Simulation summary

We ran transition-state theory on HSE06-D3(BJ)//r²SCAN+rVV10 on the reaction In(CH3)3(g) → In(CH3)2* + CH3* (dissociative adsorption) at two neighbouring rebonded atoms at a step's foot (bare Si and bare Si) on otherwise H-covered Si(001)-(2×1) with SB steps (rebonded) (in-plane supercell area 4.73 nm²) (remark: r2SCAN+rVV10 missed its lab check on barriers; a barrierless path may exist; a lower path may exist) and found that its log rate (base 10, s⁻¹ per free site) with the gas at 1 Torr as the initial state, at 600 °C is 4.0, its log rate (base 10, s⁻¹ per free site) with the gas at 1 Torr as the initial state, at 800 °C is 3.7, its log rate (base 10, s⁻¹ per free site) with the gas at 1 Torr as the initial state, at 1000 °C is 3.4, its log₁₀ of the first-order rate constant for reaction from the adsorbed state, in s⁻¹, at 400 °C is 9.8, its log₁₀ of the first-order rate constant for reaction from the adsorbed state, in s⁻¹, at 600 °C is 10.4 and its log₁₀ of the first-order rate constant for reaction from the adsorbed state, in s⁻¹, at 800 °C is 10.8.
When a wurtzite AlN(0001) film sandwiched between Ni-terminated NiSi2(001) electrodes under short-circuit conditions (8 cation planes thick, fluorite-type NiSi2 strained to fit the film, abrupt single-domain model, polarized from bottom to top, with one N vacancy in the outermost layer at the top interface, one per 75 Å², neutral cell) is calculated with RPBE on r²SCAN+rVV10 geometries (remark: not checked against measurements; an electrode reconstructed), the uncorrected vacancy formation energy referenced to N2 at 0 K is 2.58 eV.
We ran r2SCAN on gallium diffusion by exchange with a vacancy in TiC in Fm-3m (on the C sublattice, in a pair with one C vacancy) (remark: this method missed its lab check) and found that its extrinsic diffusion activation energy (fixed vacancy concentration) is 2.61 eV.
We ran ωB97X-D3(BJ) on the product complex of the gas-phase ligand exchange HfCl4 + Ga(CH3)3 → Hf(CH3)Cl3 + Ga(CH3)2Cl (singlet) and found that its entropy with respect to the infinitely separated reactants (298 K, 1 bar) is -156.2 J/(mol K), its d(Cl–Ga) of the additional bond between the reactants is 2.38 angstrom, its Mayer bond order of the extra chlorine–gallium bond connecting the two reactant fragments is 0.49 and its Hirshfeld charge of the first reactant fragment is -0.06 e.
We ran PBE0-D3(BJ)//ωB97X-D3(BJ) on the reactant complex of the gas-phase ligand exchange Hf(N(CH3)2)3Cp + Al(CH3)3 → Hf(N(CH3)2)2(CH3)Cp + Al(N(CH3)2)(CH3)2 (spin singlet) (remark: not checked against measurements) and found that its enthalpy relative to the separated reactants at 298 K is -94.2 kJ mol⁻¹.
When Al(N(CH3)2)3 adsorbed on Al-terminated θ-CuAl2(001) precovered with 8.2 Cl per nm² (1.83 nm² cell) is calculated with rev-vdW-DF2 (remark: the surface itself rearranges), the longest aluminum-nitrogen bond length in the adsorbate is 1.82 angstrom and the adsorbate C–N bond length is 1.45 angstrom.
When a complex of a chlorine substitutional on oxygen and a chlorine substitutional on oxygen in Cu2O in Pn-3m (charge 0, atom: Cl with 6 Cu at 2.33 to 2.75 Å and 1 O at 2.84 Å, part of the defect) is calculated with PBEsol ΔSCF on r²SCAN geometries (remark: such values missed their lab check, which had only other elements; less sure, as charge may have moved towards the hole), the Cl 2p core-level binding energy shift relative to substitutional Cl on the O site in charge state +1 is -2.98 eV.
When the reaction CO* → C* + O* on Ni-terminated δ-Ni2Si(100) (axes b < a < c) precovered with 5.7 CO per nm² (slab cell with a surface area of 1.05 nm²) is calculated with r²SCAN+rVV10//rev-vdW-DF2 (remark: not checked against measurements), the reaction energy E_rxn, non-interacting separate adsorbates is 1.29 eV.
We ran RPBE on r²SCAN geometries on K interstitial in a-Ta50Si20N30 (relaxed from the largest voids, site-averaged) (remark: not checked against measurements; a learned potential made the glass) and found that its solution energy with bulk potassium as the reference state is 3.31 eV.
We ran r²SCAN+rVV10 on the band of the rock of CH3 bonded to Si (mixed with the antisymmetric Si-C stretch of CH3 bonded to Si; motion of the slab's own bonds; the 3rd highest in wavenumber of 3 such; 2 modes per cell) at the reacting site after the step N-H* + SiMe3(NMe2) → N-SiMe3* + HNMe2 on β-Si3N4(10-10) with surface densities of 4.5 nm⁻² for NH2 and 4.5 nm⁻² for NH (1.3 nm² per periodic cell) (remark: not checked against measurements; the product may have lower forms; less sure, as it couples to atoms that were held) and found that its IIR per cell (E ⊥ surface) is 2.0 km/mol.
We ran HSE06 on C on O's site next to Cl on O's site in monoclinic ZrO2 in P21/c (charge -2, spin 1/2, on the O site with 4 Zr at a mean 2.21 Å and the O site with 3 Zr at a mean 2.09 Å, about C1 symmetry, nucleus: Zr with 6 O at 2.11 to 2.28 Å and 1 Cl at 2.41 Å, with the most spin) (remark: hardly checked against measurements for such a metal; much of the isotropic part may be the PAW potential's error; the isotropic part is numerically unsure by about 3 MHz; the orbital term is left out, and may be large; the isotropic part lacks core polarization) and found that its isotropic ⁹¹Zr HFCC is 59.6 MHz.
We ran HSE06-D3(BJ)//r²SCAN+rVV10 on the reaction Ni* + Cl* + CH3OH(g) → Ni(OCH3)* + HCl(g) at the added Ni atom (originally bonded to 4 Cl) on NiCl2(10-14) slab with one more NiCl2 unit (1.44 nm² slab cell) (remark: not checked against measurements) and found that its reaction energy of the ligand's uptake is 0.40 eV.
We ran rev-vdW-DF2 on solid In(C13H25N2)(C4H9)2 (C13H25N2 has SMILES CC(=CC(C)=NC(C)(C)C)[N-]C(C)(C)C, C4H9 has SMILES [CH2-]C(C)C) (hypothetical P21/c molecular crystal with 4 formula units in the primitive cell, packing taken from the Al analog) (remark: this method missed its lab check on differences between like compounds; this functional's sublimation energies depend on the pseudopotentials) and found that its electronic sublimation energy (no vibrational corrections) is 136.3 kJ mol⁻¹, its estimated sublimation enthalpy ΔH_sub at 298 K (static ΔE_sub − 2RT) is 131.4 kJ mol⁻¹, its cohesive energy of the crystal relative to unrelaxed molecules is 141.4 kJ mol⁻¹ and its energy change on relaxing an isolated molecule from its crystal geometry is -5.1 kJ mol⁻¹.
We ran PBEsol on the band of the O-H stretch of OH bonded to Si (one mode per cell) at the reacting site after the step O-H* + O-HfI3* → (O)2HfI2* + HI (earlier: HfI4 binds at O-H and loses I as HI) on amorphous SiO2 with 4.1 OH per nm² (1.5 nm² cell) (remark: not checked against measurements; one small patch, and a learned potential made the glass; the product may have lower forms; rough, from few k-points) and found that its infrared intensity per cell, sum of the two in-plane polarizations is 520 km/mol.
When a complex of hydrogen in an interstitial position and a lithium substitutional on aluminum in wurtzite AlN in P63mc (charge +1, Cs symmetry, local vibrational mode: the only one, mainly a stretch of N-H) is calculated with PBEsol at r²SCAN's lattice (remark: the ground state's spin is unsure), the ν_harm is 3416 cm⁻¹.
We ran HSE06 on GaN:P (wurtzite, 8.33% of anion sites substituted) (Ga48P4N44 periodic cell, no epitaxial constraint, relaxed lattice, free of domain walls) (remark: not checked against measurements) and found that its C11 is 335 GPa, its C12 is 123 GPa, its C13 is 89 GPa, its C33 is 373 GPa and its C44 is 92 GPa.
When HfO2:Y (Pca2₁, 6.25% cation-site substitution, 1.56% of O sites vacant for charge balance) (Hf30Y2O63 SQS (one configuration), (001) film strained biaxially by 0%, collective polarization reversal, anions crossing the cation planes, Pbcm-mediated) is calculated with r²SCAN+rVV10 (remark: not checked against measurements), the energy barrier to polarisation reversal, ΔEb is 166.5 meV per formula unit, the E_reversed − E_initial (dopants fixed in place) is 3.1 meV per formula unit and the spontaneous polarisation along c, taken as half the switched charge is 67.5 μC/cm².
We ran r²SCAN molecular dynamics on the recoil ejection of MoCl from the surface of monolayer MoS2 containing Cl_S substitutional defects at 8.6 nm⁻² (outward-normal kick to the whole MoCl group incl. shared ligands, 3 Mo-S, 2 Mo-Cl and 2 Cl-Mo bonds to the surface, Mo 1.97 Å below the highest atom, 1.40 nm² cell, 0 K, one trajectory, 12.84 eV recoil, departing fragment = kicked atoms plus ligands that stayed on them, minus any that broke away) and found that its force opposing the fragment's departure at 147.56 fs is 1.08 eV/Å, its force opposing the fragment's departure at 177.28 fs is 1.37 eV/Å, its force opposing the fragment's departure at 219.75 fs is 1.10 eV/Å, its force opposing the fragment's departure at 270.71 fs is 0.31 eV/Å, its force opposing the fragment's departure at 314.7 fs is 0.83 eV/Å and its force opposing the fragment's departure at 369.91 fs is 0.30 eV/Å.
When a complex of hydrogen in an interstitial position and a sulfur substitutional on arsenic in zinc-blende GaAs (most favourable atomic arrangement for each defect charge) is calculated with r2SCAN (remark: the pair may not be bound), the lowest eigenvalue of the elastic dipole tensor in charge state +2, with the Fermi level at the VBM (positive for lattice expansion) is 4.2 eV, the elastic dipole P_mid (intermediate eigenvalue, positive for outward expansion of the crystal), charge +2, EF = VBM is 4.7 eV and the largest elastic dipole eigenvalue at charge +2, Fermi energy at the valence-band maximum (positive if the lattice expands) is 8.5 eV.
We ran PBEsol on HSE06 geometries on a complex of a zirconium substitutional on hafnium and a nitrogen substitutional on oxygen in monoclinic HfO2 in P21/c (charge 0, spin 1/2, on the O site with 3 Hf at a mean 2.08 Å, about C1 symmetry, nucleus: O with 3 Hf at 2.05 to 2.13 Å, 2.79 Å from the atom with the most spin) (remark: this charge is never the stable one) and found that its isotropic hyperfine parameter a for ¹⁷O is -5.74 MHz, its ¹⁷O anisotropic hfi parameter (A∥ − a)/2 is -6.57 MHz and its Voronoi atomic spin population ρ is 0.042 electrons.
We ran HISS on W_Hf near the a-HfO2/monolayer WS2 interface (a-HfO2 side, 2.8 Å from interface 1, site with 6 O nearest neighbors) (remark: one site in one model; shallow levels aren't counted) and found that its most stable charge state for EF at the valence band maximum of monolayer WS2 is 2 e and its energetically favored charge state for a Fermi energy at the bottom of the conduction band of single-layer WS2 is 1 e.
When the reaction HfH(cyclo[CCHCHCHCH])* → HfH* + cyclo[CCHCHCHCH]* on Hf/N-terminated HfN(100) is calculated with rev-vdW-DF2 (remark: this method missed its lab check; DFT didn't follow the whole path), the reaction barrier measured from the adsorbed reactant is 2.23 eV.
When a-Ti45Al30N25 (quenched from the melt) is calculated with r²SCAN on PBEsol geometries (remark: a learned potential made the glass), the approximate relative weight of Ti states in the projected DOS at EF is 91 %, the approximate relative weight of Al states in the projected DOS at EF is 5 % and the approximate relative weight of N states in the projected DOS at EF is 4 %.
When Sb in the Σ5 (001) twist grain boundary of FCC Cu (area per solute atom of 0.64 nm²) is calculated with PBEsol (remark: the same calculation in r2SCAN missed its lab check), the segregation energy at the preferred site with respect to the substitutional position in bulk Cu (negative = exothermic) is -0.72 eV.
We ran PBE0-D3(BJ)//ωB97X-D3(BJ) on the reactant complex of the gas-phase addition Mo((CH3)3CN)2(N(CH3)2)2 + N2H4 → Mo((CH3)3CNH)((CH3)3CN)(N(CH3)2)2(NH2NH) (spin singlet) (remark: not checked against measurements) and found that its enthalpy relative to the separated reactants at 298 K is -23.5 kJ mol⁻¹.
When the transition state of the gas-phase reaction Hf(MeCp)2(CH3)2 + Si(OH)(NH2)3 → Hf(OSi(NH2)3)(MeCp)2(CH3) + CH4 (singlet path; second reactant: a molecular model of a silanol on nitride; surface modeled: silicon nitride) is calculated with ωB97X-D3(BJ), the breaking Hf–C bond length is 2.55 angstrom, the order of the breaking hafnium-carbon bond from Mayer analysis is 0.69, the breaking H–O bond length is 1.08 angstrom, the order of the breaking hydrogen-oxygen bond from Mayer analysis is 0.53, the Hf···O separation in the nascent bond is 2.26 angstrom and the Mayer bond order between the bond-forming Hf and O atoms is 0.42.
We ran optB88-vdW//rev-vdW-DF2 on N2H4* → 2 NH2* on NH-precovered Ru(10-15) (8.9 NH/nm²) (slab cell with a surface area of 1.35 nm²) (remark: the same calculation in rev-vdW-DF2 missed its lab check on clean surfaces' barriers; the layer rearranges into a higher form than its reference, and a lower one may exist; any barrier to entering the layer is left out) and found that its saddle-point energy with respect to the gaseous reactant is -0.43 eV.
We ran r2SCAN on an N vacancy plus H close to the interface between Si3N4 and a polar face of GaN (6.0 Å inside GaN from interface 2, Si3N4/GaN on the (000-1) N face) (remark: one site in one model; the passivant doesn't stay bonded at the defect; the same calculation in HSE06 missed its lab check) and found that its thermodynamic charge-state transition energy (+2/0) from the valence band top of GaN is 1.60 eV.
We ran HSE06 on r²SCAN geometries on an O atom (bonded to 1 Ga and 2 Zn; 3.60 Å from the defect) at interstitial H (charge -1; as H on metal; nearest metals Zn at 1.6 Å, Ga at 1.7 Å, Ga at 3.1 Å, Zn at 3.2 Å and Zn at 3.4 Å) in non-crystalline Ga-Zn oxide of metal composition Ga:Zn = 1:5 (remark: such values missed their lab check; a learned potential made the glass; usually not the lowest form at this charge) and found that its nuclear quadrupole coupling constant C_Q of ¹⁷O is 4.19 MHz.
When an extra La atom in amorphous SiO2 of ordinary density, built by bond switching (charge +1, mean over cells) is calculated with r²SCAN+rVV10 on r²SCAN geometries (remark: not checked against measurements; the glass is a bond-switching model; a lower path may be missing), the migration barrier over 10 Å from the lowest-energy site is 2.50 eV.
We ran LAK on r²SCAN geometries on GaAs (space group F-43m) doped with 6.9×10²⁰ cm⁻³ Tl occupying 3.12% of the Ga sublattice (periodically repeated neutral dopants, lattice constants fixed at the undoped r2SCAN values, no SOC) (remark: not checked against measurements) and found that its cell volume times rms matrix element of the dopant potential between conduction states separated by 0.96 Å⁻¹ and lying 0.42 eV from the band edge is 7 eV Å³.
We ran binary-encounter-Bethe (BEB) theory on G0W0 levels//ωB97X-D3(BJ) on gaseous SnMe3(OH) (name: hydroxotrimethyltin) (remark: not checked against measurements) and found that its total electron-impact ionization cross section at 100 eV is 15.2 Å², its total electron-impact ionization cross section at 200 eV is 11.9 Å², its total electron-impact ionization cross section at 500 eV is 6.91 Å² and its total electron-impact ionization cross section at 1000 eV is 4.16 Å².